First-principles data

1. orthorhombic ordered NiGe0.5Si0.5 (010) surface in Pmn21, t_film = 5.3 Å: PBE WF 4.67 eV